With r2SCAN, we obtain for Hf on Ga's site in zinc-blende GaP in F-43m a minimum Hf–P interatomic distance in charge state +1 of 2.48 Å, a Δr(Hf) from the lattice site, q = +1 of 0.11 Å, a minimum Hf–P interatomic distance in charge state 0 of 2.46 Å, a Δr(Hf) from the lattice site, q = 0 of 0.06 Å, a minimum Hf–P interatomic distance in charge state -1 of 2.45 Å and a Δr(Hf) from the lattice site, q = -1 of 0.02 Å.